First-principles data

Formula & Space group & Case & Theory & Result & lab value \\
\hline
orthorhombic Mn$_5$Co$_6$Si & Immm & - & DFT (PBEsol) & largest Si–ligand distance in the first coordination shell 2.412 Å & - \\
trigonal Cd$_4$Zn$_4$Se$_7$Te & P3m1 & - & PET-OMat-S (machine-learned potential) & cell volume per atom 27.4 Å³ per atom & - \\
orthorhombic Sc$_2$SiO$_5$ & Pnma & - & DFT (PBEsol) & calculated band gap E$_g$ 4.26 eV & - \\
rhombohedral Ga$_7$P$_5$Sb$_2$ & R3m & - & GFN1-xTB (tight binding) & Hill shear modulus 23.22 GPa; E$_{VRH}$ 62.22 GPa; C$_{11}$ 94.95 GPa; C$_{12}$ 58.89 GPa; C$_{13}$ 36.57 GPa; C$_{33}$ 128.1 GPa & - \\
orthorhombic Fe$_8$Rh$_3$Pt$_2$Ni$_3$ & Amm2 & - & DFT (PBEsol) & cell volume per atom 12.2 Å³ per atom & - \\
tetragonal Fe$_4$GaAl$_5$ & P4/mmm & magnetic ordering: ferromagnetic & DFT-LDA & density of electronic states g(E) within roughly 0.4 eV on either side of the Fermi level 0.846 states/eV per atom; spin polarization P close to the Fermi level -32.43 %; max. atomic spin moment m$_s$ 0.707 μ_B & - \\
orthorhombic Sn$_3$Ge$_2$ & Imm2 & [001] axis strained uniaxially by -1% & r2SCAN meta-GGA & unit-cell parameter a 4.406 Å; unit-cell edge length b 22.11 Å; c lattice constant 6.126 Å; ρ 5.580 g/cm³; average nearest-neighbor distance 2.622 Å; shortest Sn–neighbor distance in the first coordination shell 2.652 Å & - \\
triclinic As$_2$S$_3$ & P$\bar{1}$ & [010] axis strained uniaxially by +1.5% & sX-LDA & calculated band gap E$_g$ 2.42 eV & unstrained As2S3 (amorphous): optical gap = 2.32 eV (298 K, Tauc gap) \\